Simulation summary

Within PET-OMat-S (machine-learned potential), Ga6 Ge1 La3 Si5 [R3] is found to have a polycrystalline shear modulus in the Voigt-Reuss-Hill approximation of 35.61 GPa, a Young's modulus E in the Hill approximation of 89.50 GPa, a maximum phonon frequency at Γ (simulation cell) of 294.1 1/cm, a mixing energy relative to LaGa2Ge2 and LaGa2Si2 in the P-3m1 structure of -0.407 meV atom⁻¹, a Voigt-Reuss-Hill Poisson ratio ν_VRH of 0.257 and a speed of sound (longitudinal, polycrystalline) of 4.574 km s⁻¹.
Within PET-OMAD-S (machine-learned potential), Ba1 Bi1 Y1 [I4/mmm] is found to have a polycrystalline shear modulus in the Voigt-Reuss-Hill approximation of 17.40 GPa, a Young's modulus E in the Hill approximation of 44.00 GPa, an elastic stiffness constant C11 of 57.56 GPa, an elastic stiffness constant C12 of 16.80 GPa, an elastic stiffness constant C13 of 18.37 GPa and an elastic stiffness constant C33 of 58.23 GPa.
Within SevenNet-0 (machine-learned potential), Ge2 Ir1 La1 Si1 [I4mm] is found to have a polycrystalline shear modulus in the Voigt-Reuss-Hill approximation of 22.11 GPa, a Young's modulus E in the Hill approximation of 62.62 GPa, an elastic stiffness constant C11 of 141.7 GPa, an elastic stiffness constant C12 of 106.9 GPa, an elastic stiffness constant C13 of 116.2 GPa and an elastic stiffness constant C33 of 159.8 GPa.
TiVWFe9 [R3m] was studied in PET-OMat-S (machine-learned potential), where its polycrystalline shear modulus in the Voigt-Reuss-Hill approximation equals 42.27 GPa, its Young's modulus E in the Hill approximation equals 114.8 GPa, its elastic stiffness constant C11 equals 218.1 GPa, its elastic stiffness constant C12 equals 157.6 GPa, its elastic stiffness constant C13 equals 52.42 GPa and its elastic stiffness constant C33 equals 260.0 GPa.
As1 In6 N2 P1 Sb2 [Cm] was studied in PET-OMAD-S (machine-learned potential), where its polycrystalline shear modulus in the Voigt-Reuss-Hill approximation equals 16.72 GPa, its Young's modulus E in the Hill approximation equals 45.84 GPa, its maximum phonon frequency at Γ (simulation cell) equals 472.8 1/cm, its mixing energy relative to In3NAsSb and In3NPSb in the P3m1 structure equals 0.404 meV atom⁻¹, its Voigt-Reuss-Hill Poisson ratio ν_VRH equals 0.371 and its speed of sound (longitudinal, polycrystalline) equals 3.708 km s⁻¹.
Within MACE-MPA-0 (machine-learned potential), In5P4Sb [Imm2] is found to have a polycrystalline shear modulus in the Voigt-Reuss-Hill approximation of 24.34 GPa, a Young's modulus E in the Hill approximation of 64.32 GPa, a Voigt-Reuss-Hill Poisson ratio ν_VRH of 0.321, a Vickers hardness (empirical model) of 3.675 GPa, a speed of sound (longitudinal, polycrystalline) of 4.378 km s⁻¹ and a polycrystalline shear wave velocity of 2.247 km s⁻¹.
Within PET-MAD-S 1.6+D3(BJ) (machine-learned potential), At1 Hf1 N1 [Pmmn] is found to have a polycrystalline shear modulus in the Voigt-Reuss-Hill approximation of 28.48 GPa, a Young's modulus E in the Hill approximation of 69.95 GPa and a Voigt-Reuss-Hill Poisson ratio ν_VRH of 0.228.
Within MACE-MPA-0 (machine-learned potential), Ba2CuSi2O7 [P-421m] is found to have a polycrystalline shear modulus in the Voigt-Reuss-Hill approximation of 35.83 GPa, a Young's modulus E in the Hill approximation of 93.17 GPa, an elastic stiffness constant C11 of 134.4 GPa, an elastic stiffness constant C12 of 63.91 GPa, an elastic stiffness constant C13 of 50.36 GPa and an elastic stiffness constant C33 of 108.8 GPa.
Within PET-OMAD-S (machine-learned potential), ordered Ba2InTe2.5Se1.5 [P1] is found to have a polycrystalline shear modulus in the Voigt-Reuss-Hill approximation of 12.11 GPa, a Young's modulus E in the Hill approximation of 31.63 GPa, a maximum phonon frequency at Γ (simulation cell) of 214.8 1/cm, a Voigt-Reuss-Hill Poisson ratio ν_VRH of 0.306, a speed of sound (longitudinal, polycrystalline) of 2.750 km s⁻¹ and a polycrystalline shear wave velocity of 1.455 km s⁻¹.
Cl2 K1 Tl1 [R3m] was studied in SevenNet-l3i5 (machine-learned potential), where its polycrystalline shear modulus in the Voigt-Reuss-Hill approximation equals 5.94 GPa, its Young's modulus E in the Hill approximation equals 15.98 GPa, its elastic stiffness constant C11 equals 23.04 GPa, its elastic stiffness constant C12 equals 13.26 GPa, its elastic stiffness constant C13 equals 12.76 GPa and its elastic stiffness constant C33 equals 32.45 GPa.
Cd1 Cu2 O4 [Fd-3m] was studied in SevenNet-l3i5 (machine-learned potential), where its polycrystalline shear modulus in the Voigt-Reuss-Hill approximation equals 20.41 GPa, its Young's modulus E in the Hill approximation equals 58.38 GPa, its elastic stiffness constant C11 equals 145.9 GPa, its elastic stiffness constant C12 equals 135.8 GPa, its elastic stiffness constant C44 equals 46.62 GPa and its maximum phonon frequency at Γ (simulation cell) equals 575.7 1/cm.
Within DFT (r2SCAN), LiSrSb [P4/nmm] is found to have a polycrystalline shear modulus in the Voigt-Reuss-Hill approximation of 25.86 GPa, a Young's modulus E in the Hill approximation of 62.42 GPa, an elastic stiffness constant C11 of 77.35 GPa, an elastic stiffness constant C12 of 13.72 GPa, an elastic stiffness constant C13 of 23.48 GPa and an elastic stiffness constant C33 of 47.82 GPa.
LaRuIrGa2 [I-4m2] was studied in MACE-MPA-0 (machine-learned potential), where its polycrystalline shear modulus in the Voigt-Reuss-Hill approximation equals 38.61 GPa, its Young's modulus E in the Hill approximation equals 102.0 GPa, its elastic stiffness constant C11 equals 148.3 GPa, its elastic stiffness constant C12 equals 78.39 GPa, its elastic stiffness constant C13 equals 67.63 GPa and its elastic stiffness constant C33 equals 131.4 GPa.
Within DFT (r2SCAN), zinc blende beryllium polonide is found to have a polycrystalline shear modulus in the Voigt-Reuss-Hill approximation of 34.50 GPa, a Young's modulus E in the Hill approximation of 84.35 GPa, an elastic stiffness constant C11 of 84.11 GPa, an elastic stiffness constant C12 of 33.87 GPa, an elastic stiffness constant C44 of 42.68 GPa and a Voigt-Reuss-Hill Poisson ratio ν_VRH of 0.222.
Within DFT (PBEsol), Ca1 Cl1 N1 Sr1 [R3m] is found to have a polycrystalline shear modulus in the Voigt-Reuss-Hill approximation of 35.68 GPa, a Young's modulus E in the Hill approximation of 88.85 GPa, an elastic stiffness constant C11 of 113.8 GPa, an elastic stiffness constant C12 of 35.44 GPa and an elastic stiffness constant C13 of 30.43 GPa.
Within EAM (force field), Ag3 Al1 Cu12 [Immm] (remark: doubtful: it relaxed to a cell whose proportions differ from the given one's by over 8%) is found to have a polycrystalline shear modulus in the Voigt-Reuss-Hill approximation of 23.97 GPa, a Young's modulus E in the Hill approximation of 67.35 GPa, a maximum phonon frequency at Γ (simulation cell) of 285.5 1/cm, a Voigt-Reuss-Hill Poisson ratio ν_VRH of 0.405, a speed of sound (longitudinal, polycrystalline) of 4.187 km s⁻¹ and a polycrystalline shear wave velocity of 1.672 km s⁻¹.
Within PET-MAD-S 1.6 (machine-learned potential), Nb1 Ta2 W5 [P2/m] is found to have a polycrystalline shear modulus in the Voigt-Reuss-Hill approximation of 89.45 GPa, a Young's modulus E in the Hill approximation of 232.9 GPa and a Voigt-Reuss-Hill Poisson ratio ν_VRH of 0.302.
lead metagermanate (PbGeO3) [Pm-3m] was studied in DFT (r2SCAN), where its polycrystalline shear modulus in the Voigt-Reuss-Hill approximation equals 120.6 GPa, its Young's modulus E in the Hill approximation equals 299.6 GPa, its elastic stiffness constant C11 equals 303.4 GPa, its elastic stiffness constant C12 equals 138.0 GPa, its elastic stiffness constant C44 equals 155.4 GPa and its Voigt-Reuss-Hill Poisson ratio ν_VRH equals 0.241.
Within DFT (PBEsol), Ga1 N7 Sc6 [I4/mmm] is found to have a polycrystalline shear modulus in the Voigt-Reuss-Hill approximation of 156.8 GPa, a Young's modulus E in the Hill approximation of 377.3 GPa, an elastic stiffness constant C11 of 428.0 GPa, an elastic stiffness constant C12 of 84.80 GPa and an elastic stiffness constant C13 of 119.6 GPa.
Br6 Cs2 Mn1 Sr1 [P-3m1] was studied in PET-OMat-S (machine-learned potential), where its polycrystalline shear modulus in the Voigt-Reuss-Hill approximation equals 3.48 GPa, its Young's modulus E in the Hill approximation equals 9.07 GPa, its elastic stiffness constant C11 equals 12.58 GPa, its elastic stiffness constant C12 equals 4.55 GPa, its elastic stiffness constant C13 equals 2.92 GPa and its elastic stiffness constant C33 equals 24.40 GPa.
Within PET-OMAD-S (machine-learned potential), magnesium tantalate (MgTa2O6) [C2/m] is found to have a polycrystalline shear modulus in the Voigt-Reuss-Hill approximation of 45.44 GPa, a Young's modulus E in the Hill approximation of 120.3 GPa, a maximum phonon frequency at Γ (simulation cell) of 855.1 1/cm, a Voigt-Reuss-Hill Poisson ratio ν_VRH of 0.324, a speed of sound (longitudinal, polycrystalline) of 4.922 km s⁻¹ and a polycrystalline shear wave velocity of 2.511 km s⁻¹.
Ti3Ir2NiGa2Si [Amm2] was studied in DFT (PBEsol), where its polycrystalline shear modulus in the Voigt-Reuss-Hill approximation equals 96.97 GPa, its Young's modulus E in the Hill approximation equals 249.9 GPa, its maximum phonon frequency at Γ (simulation cell) equals 361.6 1/cm, its mixing energy relative to Ti3Ir2NiGa3 and Ti3Ir2NiSi3 in the P-62m structure equals -20.86 meV atom⁻¹, its Voigt-Reuss-Hill Poisson ratio ν_VRH equals 0.289 and its speed of sound (longitudinal, polycrystalline) equals 5.743 km s⁻¹.
Cu8 Pt1 [I4/mmm] was studied in MEAM (force field), where its polycrystalline shear modulus in the Voigt-Reuss-Hill approximation equals 49.08 GPa, its Young's modulus E in the Hill approximation equals 132.7 GPa, its elastic stiffness constant C11 equals 233.2 GPa, its elastic stiffness constant C12 equals 84.10 GPa, its elastic stiffness constant C13 equals 131.8 GPa and its elastic stiffness constant C33 equals 182.1 GPa.
Cr1 Ir2 [P-62m] was studied in PET-OMat-S (machine-learned potential), where its polycrystalline shear modulus in the Voigt-Reuss-Hill approximation equals 152.4 GPa, its Young's modulus E in the Hill approximation equals 394.6 GPa, its elastic stiffness constant C11 equals 531.9 GPa, its elastic stiffness constant C12 equals 234.9 GPa, its elastic stiffness constant C13 equals 198.1 GPa and its elastic stiffness constant C33 equals 560.8 GPa.